DFT results

## VNbN<sub>2</sub> (110) [Cmc2<sub>1</sub>, orthorhombic], 7.9 Å slab
r²SCAN+SOC results
remark: doubtful: it includes the strain energy of another functional's geometry
surface energy: 3.16 J/m2